Simulation summary

crystal & symmetry & system & theory & quadrupole coupling eQVzz/h of ⁶⁷Zn [MHz] & net spin on the atom (in its Voronoi cell) [electrons] \\
\hline
wurtzite zinc oxide & P6_3mc, hexagonal & substitutional molybdenum on the zinc site, charge +2, spin 1, about C3v symmetry, nucleus: Zn with 4 O at 1.92 to 2.13 Å, 3.05 Å from the atom with the most spin, mean of 3 alike & PBEsol on HSE06 geometries & 32.5 & 0.012 \\